r2SCAN gives Cu2RhSn in P4/mmm a 3d-projected electron count per Cu site in the occupied bands of 9.7, a band center ε_3d − EF of occupied Cu states of -3.36 eV, a 4d-projected electron count per Rh site in the occupied bands of 8.6, a band center ε_4d − EF of occupied Rh states of -2.76 eV, a 5s-projected electron count per Sn site in the occupied bands of 1.4 and a band center ε_5s − EF of occupied Sn states of -8.63 eV.

r2SCAN gives magnesium palladium antimonide (MgPd₃Sb₂) in C2/m, #12 a 4d-projected electron count per Pd site in the occupied bands of 9.4, a band center ε_4d − EF of occupied Pd states of -3.40 eV, a 5s-projected electron count per Sb site in the occupied bands of 1.7, a band center ε_5s − EF of occupied Sb states of -9.91 eV, a 5p-projected electron count per Sb site in the occupied bands of 3.5 and a band center ε_5p − EF of occupied Sb states of -3.93 eV.

r2SCAN predicts that FePd₂Pt₉ intermetallic in P4/mmm, #123 has a 3d-projected electron count per Fe site in the occupied bands of 6.3, a band center ε_3d − EF of occupied Fe states of -4.15 eV, a 4d-projected electron count per Pd site in the occupied bands of 9.3, a band center ε_4d − EF of occupied Pd states of -2.77 eV, a 5d-projected electron count per Pt site in the occupied bands of 8.9 and a band center ε_5d − EF of occupied Pt states of -3.42 eV.

r2SCAN predicts that Pd9Cu2Sb in P4/mmm has a 5p-projected electron count per Sb site in the occupied bands of 3.0 and a band center ε_5p − EF of occupied Sb states of -4.99 eV.

r2SCAN gives LaMg₁₀Pd₂ intermetallic in Fmmm, #69 a 5d-projected electron count per La site in the occupied bands of 3.1, a band center ε_5d − EF of occupied La states of -1.27 eV, a 4f-projected electron count per La site in the occupied bands of 0.1, a band center ε_4f − EF of occupied La states of -1.03 eV, a 4d-projected electron count per Pd site in the occupied bands of 9.6 and a band center ε_4d − EF of occupied Pd states of -3.10 eV.

r2SCAN predicts that barium rhodium silicide (BaRh₃Si₂) in Imma, #74 has a 5p-projected electron count per Ba site in the occupied bands of 5.9, a band center ε_5p − EF of occupied Ba states of -13.02 eV, a 4d-projected electron count per Rh site in the occupied bands of 8.5, a band center ε_4d − EF of occupied Rh states of -2.57 eV, a 3p-projected electron count per Si site in the occupied bands of 2.8 and a band center ε_3p − EF of occupied Si states of -3.76 eV.

r2SCAN predicts that Ruddlesden-Popper Sr₄Ru₃O₁₀ in I4/mmm, #139 has a 4d-projected electron count per Ru site in the occupied bands of 5.9, a band center ε_4d − EF of occupied Ru states of -4.26 eV, a 2p-projected electron count per O site in the occupied bands of 5.1 and a band center ε_2p − EF of occupied O states of -4.38 eV.

r2SCAN gives ScZr₂Zn₅ intermetallic in I4/mmm, #139 a 3d-projected electron count per Sc site in the occupied bands of 2.5, a band center ε_3d − EF of occupied Sc states of -1.84 eV, a 4d-projected electron count per Zr site in the occupied bands of 3.6, a band center ε_4d − EF of occupied Zr states of -1.73 eV, a 3d-projected electron count per Zn site in the occupied bands of 9.9 and a band center ε_3d − EF of occupied Zn states of -7.46 eV.

r2SCAN+rVV10 gives C₁₁H₁₄N₄O₅ in P1̄, #2 a 2p-projected electron count per N site in the occupied bands of 3.3 and a centroid of the occupied N 2p PDOS (E_VBM = 0) of -5.56 eV.

r2SCAN predicts that Hf₂MoGa₅ intermetallic in I4/mmm, #139 has a 5d-projected electron count per Hf site in the occupied bands of 3.2, a band center ε_5d − EF of occupied Hf states of -2.88 eV, a 4d-projected electron count per Mo site in the occupied bands of 5.3, a band center ε_4d − EF of occupied Mo states of -2.10 eV, a 4s-projected electron count per Ga site in the occupied bands of 1.0 and a band center ε_4s − EF of occupied Ga states of -6.99 eV.

r2SCAN+rVV10 predicts that C₄H₄N₄O₂ in P2₁/c, #14 has a 2p-projected electron count per C site in the occupied bands of 2.5, a centroid of the occupied C 2p PDOS (E_VBM = 0) of -5.71 eV, a 1s-projected electron count per H site in the occupied bands of 0.6, a centroid of the occupied H 1s PDOS (E_VBM = 0) of -6.61 eV, a 2p-projected electron count per O site in the occupied bands of 4.4 and a centroid of the occupied O 2p PDOS (E_VBM = 0) of -3.28 eV.

r2SCAN predicts that vanadium tungsten germanide (V₆W₅Ge) in Immm, #71 has a 3d-projected electron count per V site in the occupied bands of 3.9, a band center ε_3d − EF of occupied V states of -1.77 eV, a 5d-projected electron count per W site in the occupied bands of 5.0, a band center ε_5d − EF of occupied W states of -2.30 eV, a 4s-projected electron count per Ge site in the occupied bands of 1.4 and a band center ε_4s − EF of occupied Ge states of -9.73 eV.

r2SCAN+U gives copper iron iridium oxide (Cu₂FeIrO₄) in P3̄m1, #164 a 3d-projected electron count per Cu site in the occupied bands of 9.6, a centroid of the occupied Cu 3d PDOS (E_VBM = 0) of -1.98 eV, a 3d-projected electron count per Fe site in the occupied bands of 5.7, a centroid of the occupied Fe 3d PDOS (E_VBM = 0) of -7.44 eV, a 5d-projected electron count per Ir site in the occupied bands of 7.2 and a centroid of the occupied Ir 5d PDOS (E_VBM = 0) of -2.33 eV.

r2SCAN gives Sr₂Au₆GeSi in Pmmn, #59 a 5d-projected electron count per Au site in the occupied bands of 9.7, a band center ε_5d − EF of occupied Au states of -4.98 eV, a 4s-projected electron count per Ge site in the occupied bands of 1.6, a band center ε_4s − EF of occupied Ge states of -9.36 eV, a 4p-projected electron count per Ge site in the occupied bands of 3.4 and a band center ε_4p − EF of occupied Ge states of -3.79 eV.

r2SCAN predicts that Sc2ZrSn in P4/mmm has a 5p-projected electron count per Sn site in the occupied bands of 3.3 and a band center ε_5p − EF of occupied Sn states of -2.85 eV.

r2SCAN predicts that Ba3AgGa in C2/m has a 5p-projected electron count per Ba site in the occupied bands of 6.0, a band center ε_5p − EF of occupied Ba states of -14.47 eV, a 4d-projected electron count per Ag site in the occupied bands of 9.9, a band center ε_4d − EF of occupied Ag states of -4.93 eV, a 4s-projected electron count per Ga site in the occupied bands of 1.4 and a band center ε_4s − EF of occupied Ga states of -5.94 eV.

r2SCAN+rVV10 gives thallium bismuth selenide in R3̄m, #166 a 6s-projected electron count per Tl site in the occupied bands of 1.9, a centroid of the occupied Tl 6s PDOS (E_VBM = 0) of -4.93 eV, a 6p-projected electron count per Tl site in the occupied bands of 1.0, a 6s-projected electron count per Bi site in the occupied bands of 2.0, a centroid of the occupied Bi 6s PDOS (E_VBM = 0) of -10.61 eV and a 6p-projected electron count per Bi site in the occupied bands of 2.3.

r2SCAN gives AuSbF₆ in P1̄, #2 a 2p-projected electron count per F site in the occupied bands of 5.6 and a centroid of the occupied F 2p PDOS (E_VBM = 0) of -4.56 eV.

r2SCAN predicts that Sc₄NiCu₂Ag intermetallic in R3̄m, #166 has a 3d-projected electron count per Sc site in the occupied bands of 1.9, a band center ε_3d − EF of occupied Sc states of -1.88 eV, a 3d-projected electron count per Ni site in the occupied bands of 8.9, a band center ε_3d − EF of occupied Ni states of -2.05 eV, a 3d-projected electron count per Cu site in the occupied bands of 9.7 and a band center ε_3d − EF of occupied Cu states of -3.31 eV.

r2SCAN gives zirconium niobium aluminum carbide (Zr₂Nb₄Al₃C₃) in C2/c, #15 a 2p-projected electron count per C site in the occupied bands of 3.2 and a band center ε_2p − EF of occupied C states of -4.20 eV.

r2SCAN predicts that La2MnRh3Sb4 in P-4m2 has a 5d-projected electron count per La site in the occupied bands of 2.2, a band center ε_5d − EF of occupied La states of -2.45 eV, a 4f-projected electron count per La site in the occupied bands of 0.2, a band center ε_4f − EF of occupied La states of -1.60 eV, a 3d-projected electron count per Mn site in the occupied bands of 5.5 and a band center ε_3d − EF of occupied Mn states of -3.40 eV.

r2SCAN gives La₂AuGa₁₀ intermetallic in I4/mmm, #139 a 5d-projected electron count per La site in the occupied bands of 2.0, a band center ε_5d − EF of occupied La states of -3.00 eV, a 4f-projected electron count per La site in the occupied bands of 0.2, a band center ε_4f − EF of occupied La states of -1.47 eV, a 5d-projected electron count per Au site in the occupied bands of 9.4 and a band center ε_5d − EF of occupied Au states of -6.09 eV.

r2SCAN predicts that vanadium chromium arsenide (VCr₃As₄) in P2/m, #10 has a 3d-projected electron count per V site in the occupied bands of 3.8, a band center ε_3d − EF of occupied V states of -1.85 eV, a 3d-projected electron count per Cr site in the occupied bands of 4.9, a band center ε_3d − EF of occupied Cr states of -2.54 eV, a 4s-projected electron count per As site in the occupied bands of 1.6 and a band center ε_4s − EF of occupied As states of -11.43 eV.

r2SCAN+rVV10 gives Y2Sc2BiSb in I4mm a 6p-projected electron count per Bi site in the occupied bands of 3.9, a band center ε_6p − EF of occupied Bi states of -3.25 eV, a 5s-projected electron count per Sb site in the occupied bands of 1.5, a band center ε_5s − EF of occupied Sb states of -10.10 eV, a 5p-projected electron count per Sb site in the occupied bands of 3.9 and a band center ε_5p − EF of occupied Sb states of -3.35 eV.